Relaxed structures from a DFT study of interstitial Si at the C core of the basal 90° Shockley partial in SiC (P63mc)

They can include metastable forms and reference structures, such as a clean host or a free molecule. Learned potentials proposed many of the starting structures, and made any amorphous part.

The defect in the dipole's cell (C448Si449, charge +1, net moment 1 μB), relaxed in r2SCAN:
897
Lattice="19.5304 -20.1947 -1.4829 17.7455 20.1947 1.5496 0 0 12.3107" pbc="T T T"
C 6.978 -2.98 -0.081
Si 5.288 -2.252 -0.087
C 19.093 -17.971 -0.024
Si 20.89 -17.347 -0.02
C 20.981 -15.453 0
C 15.688 -15.421 -0.01
Si 17.461 -14.799 -0.002
Si 22.773 -14.831 0.007
C 17.5 -12.905 0.016
C 22.815 -12.926 0.027
Si 15.738 -12.272 0.015
Si 21.042 -12.288 0.024
Si 26.39 -12.321 0.044
C 10.431 -10.404 0.025
C 15.739 -10.392 0.031
C 21.055 -10.393 0.039
C 26.401 -10.404 0.05
Si 13.967 -9.774 0.031
Si 19.276 -9.761 0.038
Si 24.621 -9.752 0.048
C 8.65 -7.936 0.014
C 13.946 -7.892 0.047
C 29.971 -7.829 0.049
Si 10.421 -7.337 0.044
C 31.806 -5.319 0.028
Si 6.917 -4.853 -0.029
Si 28.179 -4.578 0.034
C 33.723 -2.812 -0.001
C 28.169 -2.603 0
Si 31.957 -2.149 -0.02
C 19.256 -7.864 0.054
C 24.618 -7.835 0.061
Si 15.706 -7.259 0.052
Si 21.029 -7.233 0.06
Si 26.401 -7.181 0.063
C 10.416 -5.471 0.069
C 15.659 -5.375 0.07
C 20.977 -5.341 0.078
C 26.386 -5.26 0.077
Si 12.167 -4.823 0.068
Si 17.412 -4.732 0.076
Si 22.747 -4.695 0.088
C 12.14 -2.95 0.098
C 17.312 -2.84 0.093
C 22.635 -2.801 0.116
Si 10.406 -2.397 0.073
Si 15.532 -2.227 0.09
Si 20.813 -2.188 0.106
Si 26.231 -2.076 0.127
C 15.382 -0.338 0.085
C 20.602 -0.304 0.123
Si 13.621 0.288 0.069
Si 18.805 0.323 0.105
C 10.329 -0.55 0.207
Si 24.06 0.37 0.187
C 25.85 -0.22 0.296
C 29.617 -0.194 1.302
C 7.744 -0.566 1.425
C 2.872 -0.324 1.431
Si 4.679 0.283 1.404
Si 11.317 0.44 1.379
Si 31.404 0.388 1.427
Si 18.237 -17.332 1.517
C 23.654 -15.477 1.544
C 18.326 -15.44 1.534
Si 14.833 -14.772 1.531
Si 20.108 -14.813 1.541
Si 7.769 -7.335 1.545
C 7.776 -5.46 1.535
C 4.405 -2.88 1.472
C 30.992 -2.76 1.532
Si 7.718 -2.435 1.5
Si 2.676 -2.219 1.469
Si 34.653 -2.185 1.532
Si 29.206 -2.051 1.5
C 34.862 -0.292 1.495
Si 36.66 0.333 1.512
C 4.923 2.17 1.455
C 31.584 2.278 1.5
Si 6.768 2.752 1.466
Si 33.356 2.885 1.517
Si 28.17 3.026 1.524
C 6.822 4.661 1.502
C 28.183 4.875 1.541
Si 8.629 5.274 1.546
Si 29.951 5.457 1.54
C 8.64 7.208 1.546
C 12.208 9.777 1.545
Si 10.43 10.436 1.539
Si 15.777 10.41 1.548
C 15.795 12.31 1.531
C 21.096 12.284 1.541
Si 17.577 12.931 1.531
Si 22.866 12.887 1.543
Si 12.238 12.973 1.527
C 17.631 14.822 1.513
C 22.896 14.765 1.525
Si 19.417 15.449 1.512
Si 14.089 15.484 1.507
C 19.53 17.345 1.485
Si 17.787 17.994 1.482
C 25.489 -12.953 1.577
C 14.858 -12.888 1.551
C 20.152 -12.914 1.559
Si 13.094 -12.265 1.551
Si 18.384 -12.282 1.558
Si 23.713 -12.299 1.57
C 13.089 -10.395 1.566
C 18.391 -10.393 1.574
C 23.728 -10.394 1.583
Si 11.315 -9.795 1.566
Si 16.618 -9.763 1.573
Si 21.945 -9.757 1.582
Si 27.292 -9.752 1.592
C 11.304 -7.927 1.578
C 16.594 -7.873 1.59
C 21.932 -7.853 1.597
C 27.296 -7.824 1.598
Si 13.062 -7.292 1.59
Si 18.36 -7.244 1.596
Si 23.711 -7.213 1.603
Si 29.078 -7.174 1.587
C 13.03 -5.414 1.613
C 18.306 -5.356 1.614
C 23.671 -5.314 1.621
C 29.09 -5.239 1.575
Si 9.532 -4.862 1.594
Si 14.776 -4.756 1.614
Si 20.067 -4.716 1.621
Si 30.919 -4.661 1.564
Si 25.45 -4.648 1.626
C 9.517 -2.936 1.634
C 14.694 -2.864 1.637
C 19.955 -2.822 1.643
Si 12.929 -2.271 1.637
Si 18.154 -2.203 1.638
C 17.962 -0.316 1.649
C 10.597 2.162 1.565
C 15.965 2.205 1.622
C 21.263 2.231 1.633
C 26.435 2.394 1.634
Si 17.729 2.842 1.62
Si 12.391 2.861 1.607
Si 23 2.879 1.637
C 12.272 4.72 1.58
C 17.631 4.73 1.598
C 22.931 4.764 1.605
Si 14.056 5.36 1.586
Si 19.395 5.369 1.598
Si 24.672 5.436 1.593
C 14.006 7.255 1.568
C 19.347 7.26 1.579
C 24.649 7.307 1.578
C 29.957 7.328 1.559
Si 12.21 7.867 1.559
Si 17.567 7.884 1.573
Si 22.875 7.899 1.579
Si 28.183 7.929 1.563
C 17.552 9.773 1.555
C 22.859 9.772 1.566
Si 21.089 10.398 1.558
Si 26.4 10.39 1.569
C 25.359 -2.747 1.663
Si 23.5 -2.158 1.66
C 12.896 -0.377 1.661
C 23.234 -0.279 1.712
Si 16.166 0.312 1.652
Si 21.439 0.339 1.669
Si 9.432 -0.553 1.825
Si 26.63 0.548 1.877
Si 28.832 0.553 2.806
Si 5.247 -2.272 3.033
C 5.384 -0.37 2.998
C 32.227 -0.262 2.98
Si 7.141 0.206 2.97
Si 2.029 0.317 2.987
Si 34.022 0.35 3.029
C 7.636 2.073 3.015
C 2.226 2.207 3.001
C 29.01 2.399 3.042
Si 4.039 2.821 3.003
Si 30.767 2.948 3.046
Si 5.927 5.326 3.041
C 14.966 14.839 3.049
Si 16.764 15.464 3.048
C 16.877 17.361 3.026
C 19.092 -17.971 3.056
Si 20.889 -17.347 3.062
C 20.98 -15.453 3.078
C 15.688 -15.421 3.067
Si 17.461 -14.799 3.075
Si 22.772 -14.829 3.086
C 17.5 -12.905 3.093
C 22.815 -12.924 3.105
Si 15.738 -12.272 3.093
Si 21.042 -12.288 3.102
Si 26.39 -12.322 3.122
C 10.43 -10.404 3.1
C 15.738 -10.392 3.108
C 21.055 -10.393 3.117
C 26.401 -10.404 3.127
Si 13.967 -9.773 3.109
Si 19.276 -9.761 3.116
Si 24.621 -9.752 3.126
C 8.647 -7.937 3.088
C 13.946 -7.893 3.125
C 19.256 -7.864 3.132
C 24.618 -7.835 3.139
C 29.971 -7.83 3.126
Si 10.415 -7.335 3.109
Si 15.705 -7.258 3.132
Si 21.029 -7.233 3.138
Si 26.401 -7.181 3.14
C 10.399 -5.463 3.129
C 31.806 -5.319 3.105
Si 6.897 -4.88 3.076
Si 12.14 -4.803 3.146
Si 28.179 -4.578 3.111
C 6.934 -3.024 3.054
C 33.724 -2.813 3.076
C 28.17 -2.603 3.077
Si 31.958 -2.149 3.058
C 34.199 2.241 3.054
Si 9.55 2.647 3.114
C 9.532 4.594 3.093
C 14.954 4.718 3.13
C 20.289 4.74 3.142
C 25.553 4.837 3.133
C 30.814 4.822 3.074
Si 11.325 5.298 3.117
Si 16.729 5.36 3.133
Si 22.042 5.385 3.14
Si 27.306 5.473 3.09
C 11.312 7.217 3.099
C 16.68 7.256 3.113
C 22.002 7.271 3.12
C 27.299 7.335 3.1
Si 9.531 7.861 3.085
Si 14.894 7.88 3.108
Si 20.226 7.885 3.115
Si 25.525 7.919 3.112
C 9.538 9.782 3.078
C 14.884 9.775 3.09
C 20.208 9.768 3.098
C 25.514 9.783 3.108
Si 13.105 10.417 3.083
Si 18.438 10.404 3.092
Si 23.741 10.392 3.101
C 13.123 12.327 3.068
C 18.451 12.299 3.073
C 23.741 12.271 3.087
Si 14.914 12.944 3.066
Si 20.225 12.915 3.075
C 20.273 14.804 3.057
Si 22.049 15.415 3.057
C 15.656 -5.373 3.152
C 20.977 -5.341 3.157
C 26.386 -5.26 3.154
Si 17.408 -4.728 3.157
Si 22.747 -4.695 3.166
C 12.068 -2.893 3.172
C 17.301 -2.835 3.176
C 22.634 -2.801 3.194
Si 15.514 -2.217 3.183
Si 20.813 -2.188 3.185
Si 26.232 -2.076 3.205
C 15.323 -0.328 3.213
C 20.601 -0.303 3.204
Si 13.521 0.297 3.247
Si 18.803 0.325 3.19
C 13.274 2.185 3.163
C 18.625 2.217 3.165
C 23.877 2.262 3.182
Si 15.056 2.83 3.159
Si 20.376 2.854 3.167
Si 25.578 2.975 3.17
Si 10.289 -2.441 3.292
Si 24.061 0.371 3.265
C 25.852 -0.22 3.373
C 9.56 -0.617 3.669
C 8.096 -0.615 4.321
C 29.617 -0.194 4.379
C 2.838 -0.324 4.547
Si 4.625 0.294 4.54
Si 31.404 0.388 4.504
C 4.905 2.181 4.548
C 17.973 19.889 4.537
Si 18.236 -17.331 4.595
C 23.651 -15.47 4.626
C 18.326 -15.439 4.612
Si 14.833 -14.772 4.608
Si 20.107 -14.811 4.619
C 14.858 -12.888 4.628
C 20.152 -12.913 4.637
Si 13.093 -12.265 4.628
Si 18.384 -12.282 4.636
Si 23.712 -12.297 4.649
C 13.088 -10.396 4.643
Si 11.314 -9.795 4.64
C 11.299 -7.926 4.648
Si 7.758 -7.359 4.628
C 7.761 -5.506 4.62
Si 30.919 -4.661 4.641
C 4.384 -2.894 4.574
C 30.992 -2.76 4.609
Si 7.798 -2.441 4.588
Si 2.663 -2.22 4.565
Si 34.652 -2.186 4.611
Si 29.206 -2.051 4.577
C 34.86 -0.292 4.575
Si 36.658 0.333 4.595
C 31.584 2.278 4.578
Si 6.752 2.772 4.556
Si 33.356 2.885 4.594
Si 28.17 3.026 4.601
C 6.814 4.673 4.583
C 28.183 4.875 4.618
Si 8.627 5.272 4.624
Si 29.951 5.457 4.617
C 8.639 7.206 4.621
C 13.997 7.24 4.645
C 29.957 7.328 4.636
Si 12.207 7.863 4.637
Si 28.183 7.929 4.64
C 12.207 9.775 4.622
C 17.551 9.771 4.633
C 22.857 9.77 4.641
Si 10.429 10.435 4.616
Si 15.777 10.409 4.626
Si 21.086 10.394 4.635
Si 26.399 10.389 4.645
C 15.794 12.309 4.609
C 21.09 12.278 4.618
Si 17.576 12.93 4.609
Si 22.858 12.878 4.623
Si 12.238 12.973 4.604
C 22.88 14.749 4.607
C 17.63 14.822 4.592
Si 19.416 15.447 4.592
Si 14.089 15.484 4.584
C 19.528 17.345 4.568
Si 17.784 17.993 4.562
C 25.489 -12.949 4.657
C 18.391 -10.393 4.651
C 23.727 -10.393 4.661
Si 16.617 -9.763 4.651
Si 21.945 -9.757 4.66
Si 27.292 -9.752 4.669
C 16.594 -7.873 4.667
C 21.933 -7.853 4.675
C 27.296 -7.824 4.676
Si 13.055 -7.288 4.661
Si 18.36 -7.243 4.673
Si 23.711 -7.213 4.68
Si 29.078 -7.174 4.664
C 13.017 -5.408 4.681
C 18.305 -5.355 4.692
C 23.672 -5.313 4.699
C 29.091 -5.239 4.652
Si 9.521 -4.932 4.694
Si 14.758 -4.747 4.689
Si 20.066 -4.715 4.699
Si 25.451 -4.648 4.703
C 14.653 -2.852 4.709
C 19.952 -2.821 4.721
C 25.36 -2.747 4.74
Si 12.869 -2.25 4.729
Si 18.15 -2.2 4.717
Si 23.501 -2.157 4.738
C 17.956 -0.314 4.731
Si 16.154 0.314 4.739
Si 21.442 0.34 4.746
C 10.512 2.078 4.688
C 15.962 2.206 4.703
C 21.265 2.231 4.711
C 26.436 2.394 4.711
Si 12.315 2.772 4.691
Si 17.725 2.843 4.699
Si 23.001 2.88 4.715
C 12.244 4.67 4.659
C 17.63 4.729 4.676
C 22.932 4.764 4.683
Si 14.032 5.335 4.663
Si 19.394 5.368 4.676
Si 24.672 5.436 4.671
C 19.347 7.26 4.657
C 24.649 7.307 4.654
Si 17.566 7.882 4.651
Si 22.875 7.897 4.655
C 9.5 -3.105 4.771
C 12.551 -0.371 4.756
C 23.237 -0.278 4.789
Si 10.653 0.194 4.908
Si 26.631 0.548 4.955
Si 7.403 0.191 5.914
Si 28.833 0.553 5.883
C 5.548 -0.369 6.017
C 19.09 -17.968 6.135
Si 20.886 -17.341 6.142
C 15.688 -15.421 6.144
C 6.959 -3.01 6.129
Si 5.284 -2.266 6.099
Si 31.957 -2.149 6.135
C 32.226 -0.262 6.058
Si 2.015 0.322 6.083
Si 34.02 0.351 6.108
C 7.665 2.092 6.073
C 2.221 2.213 6.086
C 34.198 2.241 6.132
C 29.01 2.4 6.119
Si 4.034 2.831 6.088
Si 30.767 2.948 6.124
Si 5.925 5.332 6.123
C 13.123 12.326 6.145
Si 14.914 12.944 6.144
C 14.965 14.839 6.127
C 20.267 14.799 6.138
Si 22.04 15.407 6.144
Si 16.764 15.463 6.127
C 16.876 17.361 6.106
C 20.979 -15.449 6.157
Si 17.461 -14.799 6.153
Si 22.771 -14.825 6.166
C 17.5 -12.905 6.171
C 22.815 -12.922 6.184
Si 15.738 -12.272 6.17
Si 21.041 -12.286 6.18
Si 26.39 -12.318 6.201
C 10.432 -10.406 6.178
C 15.737 -10.391 6.185
C 21.054 -10.392 6.195
C 26.401 -10.402 6.206
Si 13.965 -9.773 6.185
Si 19.276 -9.76 6.194
Si 24.621 -9.751 6.204
C 8.647 -7.95 6.169
C 13.942 -7.891 6.198
C 19.256 -7.864 6.209
C 24.618 -7.835 6.216
C 29.971 -7.829 6.204
Si 10.42 -7.357 6.195
Si 15.701 -7.256 6.206
Si 21.029 -7.233 6.216
Si 26.401 -7.181 6.218
C 10.41 -5.508 6.218
C 15.649 -5.37 6.224
C 20.978 -5.341 6.234
C 26.386 -5.26 6.232
C 31.806 -5.319 6.183
Si 6.908 -4.874 6.153
Si 12.136 -4.813 6.227
Si 17.402 -4.727 6.231
Si 22.747 -4.695 6.243
Si 28.18 -4.578 6.189
C 17.288 -2.832 6.248
C 33.722 -2.812 6.155
C 28.17 -2.603 6.154
C 13.256 2.172 6.235
C 18.627 2.218 6.24
Si 9.536 2.683 6.197
Si 15.037 2.821 6.232
Si 20.377 2.855 6.244
Si 25.578 2.975 6.248
C 9.529 4.615 6.179
C 14.946 4.711 6.207
C 20.289 4.741 6.219
C 25.553 4.837 6.21
C 30.814 4.822 6.151
Si 11.324 5.294 6.192
Si 16.722 5.356 6.209
Si 22.043 5.385 6.217
Si 27.307 5.472 6.167
C 11.314 7.215 6.176
C 16.677 7.253 6.19
C 22.003 7.271 6.197
C 27.3 7.334 6.177
Si 9.532 7.86 6.162
Si 14.89 7.874 6.183
Si 20.226 7.884 6.193
Si 25.525 7.918 6.189
C 9.538 9.782 6.155
C 14.883 9.772 6.166
C 20.207 9.766 6.177
C 25.513 9.78 6.184
Si 13.105 10.415 6.159
Si 18.437 10.402 6.169
Si 23.736 10.384 6.18
C 18.449 12.296 6.152
C 23.732 12.256 6.166
Si 20.222 12.912 6.154
C 12.071 -2.922 6.257
C 22.635 -2.8 6.271
Si 10.299 -2.404 6.316
Si 15.493 -2.216 6.25
Si 20.814 -2.187 6.261
Si 26.233 -2.076 6.282
C 15.264 -0.33 6.263
C 20.604 -0.303 6.279
Si 13.425 0.282 6.291
Si 18.807 0.326 6.262
Si 24.063 0.371 6.342
C 23.878 2.262 6.26
C 25.853 -0.22 6.451
C 9.873 -0.572 6.588
C 8.277 -0.566 7.311
C 29.616 -0.194 7.457
C 4.405 -2.883 7.643
Si 7.869 -2.399 7.628
Si 2.681 -2.217 7.636
C 2.895 -0.321 7.603
Si 4.72 0.29 7.575
Si 31.403 0.389 7.582
C 4.924 2.181 7.616
Si 6.768 2.763 7.62
Si 17.78 17.994 7.646
C 17.964 19.89 7.626
Si 18.234 -17.329 7.673
C 23.654 -15.472 7.7
C 18.325 -15.438 7.69
Si 14.834 -14.772 7.686
Si 20.106 -14.81 7.698
C 25.49 -12.952 7.735
C 14.859 -12.889 7.706
C 20.151 -12.912 7.715
Si 13.095 -12.267 7.706
Si 18.383 -12.281 7.714
Si 23.713 -12.298 7.727
C 13.091 -10.399 7.72
C 18.39 -10.392 7.729
C 23.728 -10.393 7.739
Si 11.317 -9.802 7.721
Si 16.617 -9.763 7.728
Si 21.945 -9.757 7.737
Si 27.292 -9.75 7.747
C 11.305 -7.939 7.733
C 16.592 -7.872 7.742
Si 7.764 -7.355 7.704
Si 13.057 -7.293 7.74
Si 18.359 -7.243 7.749
Si 29.078 -7.173 7.742
C 7.774 -5.5 7.694
C 29.09 -5.239 7.73
Si 30.919 -4.661 7.719
C 30.992 -2.76 7.687
Si 34.649 -2.185 7.69
Si 29.205 -2.051 7.655
C 34.856 -0.291 7.655
Si 36.652 0.335 7.676
C 31.583 2.278 7.656
Si 33.355 2.885 7.672
Si 28.17 3.025 7.679
C 6.819 4.671 7.659
C 12.247 4.672 7.737
C 28.183 4.875 7.695
Si 8.627 5.283 7.705
Si 14.033 5.335 7.74
Si 24.673 5.436 7.748
Si 29.952 5.456 7.695
C 8.639 7.213 7.701
C 13.998 7.24 7.723
C 19.347 7.259 7.734
C 24.649 7.306 7.732
C 29.957 7.327 7.714
Si 12.209 7.864 7.713
Si 17.566 7.881 7.727
Si 22.875 7.896 7.734
Si 28.185 7.928 7.717
C 12.207 9.775 7.699
C 17.551 9.771 7.71
C 22.857 9.767 7.721
Si 10.43 10.435 7.693
Si 15.776 10.408 7.703
Si 21.087 10.394 7.713
Si 26.399 10.381 7.725
C 15.794 12.308 7.686
C 21.091 12.278 7.697
Si 17.576 12.929 7.687
Si 22.86 12.877 7.702
Si 12.238 12.973 7.682
C 22.887 14.75 7.687
C 17.628 14.821 7.671
Si 19.413 15.446 7.674
Si 14.089 15.484 7.662
C 19.521 17.342 7.655
C 21.933 -7.853 7.752
C 27.296 -7.823 7.754
Si 23.711 -7.213 7.758
C 13.022 -5.417 7.76
C 18.304 -5.355 7.765
C 23.672 -5.313 7.776
Si 9.536 -4.921 7.76
Si 14.76 -4.75 7.767
Si 20.065 -4.715 7.774
Si 25.451 -4.648 7.781
C 9.546 -3.091 7.821
C 14.661 -2.856 7.787
C 19.951 -2.821 7.794
C 25.36 -2.747 7.818
Si 12.877 -2.257 7.803
Si 18.148 -2.201 7.786
Si 23.502 -2.157 7.815
C 17.952 -0.314 7.791
Si 16.145 0.313 7.786
Si 21.445 0.34 7.821
C 10.52 2.086 7.77
C 15.961 2.205 7.77
C 21.266 2.231 7.787
C 26.435 2.394 7.789
Si 12.319 2.774 7.766
Si 17.724 2.842 7.771
Si 23.001 2.88 7.792
C 17.629 4.729 7.752
C 22.932 4.765 7.76
Si 19.393 5.368 7.753
C 12.595 -0.373 7.861
C 23.238 -0.278 7.866
Si 10.713 0.191 8.002
Si 26.63 0.548 8.033
Si 7.491 0.202 8.966
Si 28.832 0.553 8.961
C 5.606 -0.364 9.075
C 32.224 -0.261 9.136
Si 2.039 0.322 9.14
C 7.692 2.099 9.146
C 19.092 -17.969 9.21
Si 20.889 -17.344 9.214
C 20.98 -15.451 9.234
C 15.688 -15.42 9.223
Si 17.461 -14.799 9.231
Si 22.773 -14.829 9.241
C 17.5 -12.905 9.249
Si 15.738 -12.273 9.248
C 8.65 -7.948 9.246
Si 6.925 -4.853 9.217
C 7.001 -2.977 9.182
C 33.721 -2.813 9.233
C 28.17 -2.603 9.232
Si 5.314 -2.256 9.161
Si 31.956 -2.149 9.214
Si 34.018 0.351 9.186
C 2.229 2.213 9.158
C 34.197 2.242 9.211
C 29.01 2.4 9.197
Si 4.045 2.827 9.157
Si 30.767 2.948 9.202
C 30.814 4.822 9.229
Si 5.929 5.327 9.199
Si 27.307 5.472 9.245
Si 9.533 7.864 9.24
C 9.538 9.785 9.233
C 14.884 9.773 9.243
Si 13.105 10.417 9.236
Si 18.438 10.404 9.247
C 13.122 12.327 9.223
C 18.451 12.298 9.229
C 23.736 12.258 9.244
Si 14.913 12.944 9.222
Si 20.225 12.914 9.232
C 14.964 14.839 9.205
C 20.273 14.802 9.215
Si 22.05 15.415 9.218
Si 16.762 15.463 9.206
C 16.872 17.36 9.186
C 22.815 -12.924 9.261
Si 21.042 -12.287 9.258
Si 26.39 -12.318 9.278
C 10.432 -10.407 9.258
C 15.739 -10.392 9.263
C 21.055 -10.392 9.272
C 26.401 -10.401 9.283
Si 13.967 -9.775 9.262
Si 19.276 -9.761 9.271
Si 24.621 -9.751 9.281
C 13.945 -7.895 9.276
C 19.255 -7.864 9.286
C 24.618 -7.835 9.294
C 29.971 -7.829 9.282
Si 10.422 -7.353 9.272
Si 15.704 -7.258 9.283
Si 21.029 -7.233 9.293
Si 26.401 -7.181 9.296
C 10.415 -5.502 9.295
C 15.655 -5.374 9.3
C 20.977 -5.341 9.31
C 26.386 -5.26 9.309
C 31.805 -5.319 9.261
Si 12.146 -4.817 9.304
Si 17.407 -4.729 9.307
Si 22.747 -4.695 9.32
Si 28.179 -4.578 9.267
C 12.093 -2.929 9.338
C 17.302 -2.836 9.323
C 22.635 -2.801 9.347
Si 15.515 -2.218 9.32
Si 20.814 -2.188 9.336
C 15.319 -0.331 9.327
Si 13.511 0.286 9.34
Si 18.809 0.325 9.328
C 13.279 2.177 9.305
C 18.627 2.217 9.314
C 23.877 2.262 9.338
Si 9.559 2.696 9.266
Si 15.05 2.828 9.303
Si 20.377 2.855 9.319
Si 25.578 2.975 9.326
C 9.536 4.626 9.257
C 14.953 4.716 9.284
C 20.289 4.74 9.296
C 25.553 4.837 9.289
Si 11.33 5.301 9.267
Si 16.727 5.359 9.285
Si 22.043 5.385 9.295
C 11.316 7.22 9.254
C 16.68 7.255 9.268
C 22.003 7.27 9.276
C 27.3 7.334 9.255
Si 14.893 7.877 9.259
Si 20.227 7.885 9.271
Si 25.525 7.916 9.268
C 20.208 9.767 9.255
C 25.513 9.777 9.264
Si 23.738 10.385 9.258
Si 10.327 -2.403 9.367
Si 26.232 -2.076 9.36
C 20.605 -0.304 9.351
Si 24.062 0.371 9.42
C 25.852 -0.22 9.529
C 9.925 -0.571 9.644
C 8.315 -0.555 10.412
C 29.615 -0.194 10.536
Si 4.723 0.291 10.625
Si 18.236 -17.331 10.749
C 4.408 -2.88 10.7
Si 7.891 -2.384 10.698
Si 2.684 -2.215 10.701
Si 29.205 -2.05 10.733
C 2.898 -0.32 10.665
C 34.86 -0.291 10.729
Si 36.659 0.334 10.746
Si 31.402 0.389 10.661
C 4.933 2.18 10.687
C 31.583 2.278 10.734
Si 6.781 2.754 10.694
C 6.826 4.664 10.737
C 17.63 14.822 10.748
Si 19.416 15.448 10.748
Si 14.088 15.484 10.74
C 19.526 17.345 10.724
Si 17.785 17.995 10.718
C 17.978 19.891 10.693
C 23.656 -15.477 10.777
C 18.326 -15.439 10.767
Si 14.833 -14.772 10.764
Si 20.107 -14.812 10.775
C 25.49 -12.954 10.811
C 14.858 -12.888 10.784
C 20.152 -12.913 10.793
Si 13.094 -12.265 10.784
Si 18.384 -12.282 10.791
Si 23.713 -12.299 10.804
C 13.09 -10.396 10.799
C 18.391 -10.393 10.807
C 23.728 -10.394 10.816
Si 11.315 -9.797 10.801
Si 16.617 -9.763 10.806
Si 21.945 -9.757 10.815
Si 27.292 -9.751 10.825
C 11.303 -7.929 10.815
C 16.594 -7.873 10.821
C 21.932 -7.853 10.83
C 27.296 -7.823 10.832
Si 7.766 -7.347 10.777
Si 13.062 -7.296 10.818
Si 18.36 -7.244 10.827
Si 23.711 -7.213 10.836
Si 29.078 -7.173 10.82
C 7.78 -5.488 10.766
C 13.032 -5.423 10.835
C 18.307 -5.356 10.843
C 29.09 -5.239 10.808
Si 9.544 -4.911 10.831
Si 14.772 -4.755 10.843
Si 30.919 -4.661 10.797
C 30.991 -2.76 10.765
Si 34.652 -2.185 10.766
C 10.559 2.094 10.827
C 15.97 2.205 10.846
Si 12.346 2.792 10.831
Si 17.731 2.844 10.848
Si 33.355 2.885 10.75
Si 28.17 3.025 10.757
C 12.259 4.684 10.813
C 17.633 4.731 10.829
C 22.931 4.764 10.838
C 28.183 4.875 10.774
Si 8.629 5.289 10.778
Si 14.042 5.344 10.816
Si 19.396 5.369 10.83
Si 24.672 5.435 10.827
Si 29.952 5.456 10.773
C 8.639 7.217 10.778
C 14.002 7.246 10.801
C 19.348 7.261 10.812
C 24.649 7.306 10.811
C 29.958 7.327 10.792
Si 12.211 7.869 10.79
Si 17.568 7.884 10.804
Si 22.875 7.897 10.812
Si 28.184 7.928 10.796
C 12.208 9.778 10.777
C 17.552 9.773 10.788
C 22.858 9.769 10.799
Si 10.43 10.436 10.772
Si 15.777 10.41 10.78
Si 21.089 10.397 10.791
Si 26.4 10.383 10.802
C 15.795 12.31 10.763
C 21.096 12.283 10.774
Si 17.577 12.931 10.764
Si 22.867 12.885 10.777
Si 12.238 12.973 10.76
C 22.9 14.763 10.761
C 23.671 -5.313 10.854
Si 20.068 -4.716 10.852
Si 25.45 -4.648 10.859
C 9.565 -3.078 10.886
C 14.69 -2.862 10.861
C 19.957 -2.823 10.872
C 25.359 -2.747 10.896
Si 12.922 -2.26 10.865
Si 18.158 -2.204 10.863
Si 23.5 -2.158 10.892
C 12.718 -0.366 10.889
C 17.976 -0.317 10.865
C 23.234 -0.279 10.944
Si 16.188 0.312 10.851
Si 21.44 0.339 10.899
C 21.263 2.231 10.865
C 26.435 2.394 10.867
Si 23 2.879 10.87
Si 10.883 0.21 10.966
Si 26.63 0.548 11.112
Si 28.831 0.553 12.04
C 5.555 -0.362 12.137
Si 7.444 0.196 12.082
C 32.226 -0.262 12.213
Si 2.036 0.32 12.207
C 7.705 2.088 12.238
C 2.229 2.21 12.231
Si 4.045 2.821 12.23
Si 34.021 0.351 12.262
C 34.198 2.241 12.287
C 29.01 2.4 12.275
Si 9.576 2.707 12.311
Si 30.767 2.948 12.28
C 9.54 4.629 12.325
C 30.813 4.822 12.307
Si 5.93 5.323 12.275
Si 11.335 5.312 12.339
Si 27.306 5.472 12.323
C 11.317 7.225 12.33
C 16.682 7.257 12.345
C 27.3 7.334 12.333
Si 9.533 7.864 12.319
Si 14.896 7.883 12.336
Si 20.227 7.886 12.349
Si 25.525 7.918 12.346
C 9.538 9.784 12.311
C 14.885 9.777 12.321
C 20.209 9.769 12.332
C 25.514 9.781 12.343
Si 13.106 10.418 12.315
Si 18.438 10.405 12.324
Si 23.739 10.389 12.335
C 13.123 12.327 12.301
C 18.452 12.299 12.307
C 23.739 12.264 12.321
Si 14.914 12.944 12.299
Si 20.227 12.917 12.308
C 14.965 14.839 12.282
C 20.276 14.805 12.29
Si 22.052 15.419 12.288
Si 16.764 15.464 12.282
C 16.875 17.361 12.26
C 13.293 2.182 12.385
C 18.625 2.216 12.395
C 23.876 2.262 12.416
Si 15.071 2.835 12.383
Si 20.376 2.854 12.399
Si 25.577 2.975 12.404
C 14.959 4.721 12.362
C 20.289 4.74 12.375
C 25.552 4.837 12.366
Si 16.733 5.362 12.363
Si 22.043 5.385 12.373
C 22.003 7.271 12.354
C 17.978 19.89 13.765
